DFT results

r2SCAN predicts that Au-197 Moessbauer spectrometry of KAuF4 (#140) has a quadrupole splitting (Au) of -1.94 mm/s, a field gradient Vzz (Au) of -18.3 ×10²¹ V/m² and a field gradient's asymmetry (Au) of 0.09.

r2SCAN gives CaCoPt2Si2 (#65) a field gradient Vzz (Pt) of -12.8 ×10²¹ V/m² and a field gradient's asymmetry (Pt) of 0.09.

r2SCAN predicts that Hf3NiPt2Zn3 (#189) has a field gradient Vzz (Hf) of 10.7 ×10²¹ V/m², a field gradient's asymmetry (Hf) of 0.84, a quadrupole coupling size (Hf) of 871 MHz and a highest NQR line (Hf) of 172 MHz.

r2SCAN gives Rb2Au2Sn (#15) a field gradient Vzz (Au) of 30.2 ×10²¹ V/m² and a field gradient's asymmetry (Au) of 0.32.

HSE06 predicts that S_i in AgCu2AsS4 (#121) has a transition level above valence band (+1/0) of 0.32 eV and a transition level below conduction band (+1/0) of 0.88 eV.

HSE06 + spin-orbit coupling gives BaLaAuSe2S (#63) a undoped conductivity over relaxation time (a, 900 K) of 1.8e-05 ×10¹⁸ per Ω m s, a undoped conductivity over relaxation time (b, 900 K) of 9.8e-06 ×10¹⁸ per Ω m s and a undoped conductivity over relaxation time (c, 900 K) of 6.7e-06 ×10¹⁸ per Ω m s.

r²SCAN + spin-orbit coupling predicts that BiTeSe3 (#11) (remark: The undoped crystal's own electrons and holes change the coefficient by 10 μV/K or more up to 10²¹ per cm³ at 300 K, up to 10²¹ at 600 K and up to 10²¹ at 900 K, and the second set's often at heavier doping and lower temperature too. Those values, of which some even have their sign reversed, hang on the overlap, and on giving electrons and holes the same relaxation time. r2SCAN can close a real gap. HSE06 gives these bands no gap) has a undoped Seebeck coefficient (300 K) of 0 μV/K, a undoped Seebeck coefficient (600 K) of 0 μV/K and a undoped Seebeck coefficient (900 K) of -4 μV/K.

r2SCAN gives Al3O3(PO4) (#160) a hole polaron mass of 13 m_e.